Computed values

The Ni_Ti^0 defect (site 2 of 2) in Al2GaNiRh2Ti3 [Amm2, orthorhombic] (relative to the pure elements, supercell of 27 atoms) was studied in DFT-r2SCAN, where its E_f equals 1.80 eV.
The Nb_Ti defect (site 2 of 2) in Ti3Ta5C8 [C222, orthorhombic] (substituted fraction x = 1/6) was studied in DFT-PBEsol, where its electronic density of states near the Fermi level (within about 0.4 eV) equals 0.305 states/eV per atom.
The V_Ga^0 defect in GaCo2Ge [Fm-3m, cubic] (relative to the pure elements, supercell of 32 atoms) was studied in BEEF-vdW (remark: doubtful: it includes the strain energy of another functional's geometry), where its E_f equals 0.53 eV.
Within DFT-r2SCAN, the Sc_Ru^0 defect in SnRh2RuSc4 [R-3m, rhombohedral] (32 atoms per supercell) is found to have an electronic density of states near the Fermi level (within about 0.4 eV) of 0.584 states/eV per atom.
B5N4As [Imm2, orthorhombic] was studied in DFT-r2SCAN, where its electronic density of states near the Fermi level (within about 0.4 eV) equals 0.018 states/eV per atom.
Within r2SCAN+rVV10, the Zn_Ni defect in Ni2LaMgSi2 [C2/m, monoclinic] (substituted fraction x = 1/8) is found to have an electronic density of states near the Fermi level (within about 0.4 eV) of 0.539 states/eV per atom.
The Sn_Te defect in stannite-type ZnCu2GeTe4 (substituted fraction x = 1/16) was studied in DFT-HSE06 (remark: doubtful: it includes the strain energy of another functional's geometry), where its substitutional energy equals 1.97 eV.
the Au2Pt(11-20) surface [P-3m1, trigonal] (5.7 Å slab) was studied in DFT-HSE06 (remark: doubtful), where its vacuum work function equals 5.12 eV.
Fe substituting for In in InTe [Fm-3m] (1 in 16) was studied in DFT-PBEsol, where its electronic density of states near the Fermi level (within about 0.4 eV) equals 0.457 states/eV per atom, its spin polarisation in the vicinity of the Fermi level equals -9.92 %, its total spin magnetic moment of the cell equals 2.403 Bohr magnetons and its largest local spin magnetic moment μ_spin equals 2.661 Bohr magnetons.
Within DFT-r2SCAN, the Ir2HfMg(110) surface [Fm-3m, cubic] (4.5 Å slab) is found to have a mean nearest-neighbour (NN) spacing of 2.633 angstrom, a slab thickness between the outermost nuclei of 2.667 angstrom and a minimum interatomic distance of 2.589 angstrom.
Within DFT-r2SCAN, Zr2Fe2In [P4/mbm] is found to have an electronic density of states near the Fermi level (within about 0.4 eV) of 0.690 states/eV per atom, a spin polarisation in the vicinity of the Fermi level of -9.38 % and a largest local spin magnetic moment μ_spin of 2.185 Bohr magnetons.
Ca2ZrO4 [Pbam] was studied in DFT-PBEsol, where its CBM effective mass equals 0.91 m0.
Within vdW-DF3-opt1, the Pb_Tl defect in TlCl (thallium chloride) [Fm-3m, cubic] (substituted fraction x = 1/16) is found to have a calculated widest gap in the density of states around EF of 2.123 eV and a calculated highest occupied to lowest unoccupied eigenvalue gap of 0.000 eV. As measured, undoped TlCl (cubic, Pm-3m) has a band gap of 3.2 eV.
The Mn_Co defect in GaCoRuZr [F-43m, cubic] (25% Mn-doped) was studied in DFT-PBEsol, where its electronic density of states near the Fermi level (within about 0.4 eV) equals 0.495 states/eV per atom, its spin polarisation in the vicinity of the Fermi level equals -42.32 %, its total spin magnetic moment of the cell equals 1.641 Bohr magnetons and its largest local spin magnetic moment μ_spin equals 1.798 Bohr magnetons.
Within DFT-r2SCAN, InGaSe3 [Cc] is found to have a calculated VBM–CBM gap of 1.29 eV.
Within MGGAC, Al3NiMn2 [P4/mmm, tetragonal] is found to have a net magnetization of 0.99 Bohr magnetons per atom.
Within DFT-HSE06, the (100) surface of SrS3 [P-421m] (16.6 Å film) is found to have an ionization potential (IP) of 5.86 eV.
Bi2Ag2O2SSe [P4mm, tetragonal] was studied in r2SCANh, where its calculated widest gap in the density of states around EF equals 1.310 eV and its calculated highest occupied to lowest unoccupied eigenvalue gap equals 1.310 eV.
Zn3Pd2Ti [P4mm, tetragonal] was studied in DFT-PBEsol, where its formation energy equals -0.42 eV/atom.
Within DFT-PBEsol, the Li_Ga defect in GaCuPdIr [F-43m, cubic] (substituted fraction x = 1/8) is found to have an electronic density of states near the Fermi level (within about 0.4 eV) of 0.573 states/eV per atom.
Within DFT-r2SCAN, a (100) film of Au3Sn4 (about 8 Å thick (on the ordered crystal's own axes), with In for the outermost Sn) is found to have a vacuum work function of 4.21 eV.
Sb substituting for Bi in tetradymite (Bi2Te2S) [R-3m] (1 in 14) was studied in rev-vdW-DF2 (remark: doubtful: it includes the strain energy of another functional's geometry), where its substitutional energy equals 0.30 eV.
BaSr2Te2S [C2/c] was studied in r2SCAN+D3(BJ)+SOC, where its formation energy equals -2.18 eV/atom.
Within r2SCAN+rVV10, a neutral vanadium-on-molybdenum antisite defect (next to 6 Te) in ordered MoVS2.5Te1.5 [P3m1, trigonal] (36 atoms per supercell) is found to have a mean radial shift ⟨Δr⟩ of the defect's first neighbours (negative if inward) of -0.028 angstrom and a maximum change in position of a host atom of 0.032 angstrom.
A neutral Ca vacancy in CaZn4Si3 [P4/mmm] (32-atom cell, from the pure elements) was studied in PET-OMat-S (machine-learned potential), where its E_f equals 2.26 eV.
the ZnHg2S3(010) surface [Cmc2_1, orthorhombic] (3.5 Å slab) was studied in optB88-vdW, where its calculated VBM–CBM gap equals 1.38 eV.
Bi2HgSrBa [Cmc2_1, orthorhombic] was studied in DFT (LDA), where its calculated VBM–CBM gap equals 0.00 eV.
Al3Ta5 [Fmmm, orthorhombic] was studied in DFT-r2SCAN, where its electronic density of states near the Fermi level (within about 0.4 eV) equals 0.469 states/eV per atom.
Within DFT-PBEsol, RbNaMgO2 [C2/c] is found to have a Debye temperature from elastic wave velocities of 282.8 K.
The (100) surface of BaScSi [P4/nmm] (9.5 Å film) was studied in WC (remark: doubtful: it includes the strain energy of another functional's geometry), where its surface energy per unit area equals 0.92 J m⁻².
Within r2SCAN+SOC, the V2HfP(100) surface [Cmcm, orthorhombic] (6.7 Å slab) is found to have a vacuum work function of 3.57 eV.
Within HISS, the PbBa2F6(001) surface [Immm, orthorhombic] (12.8 Å slab) is found to have a calculated VBM–CBM gap of 6.28 eV.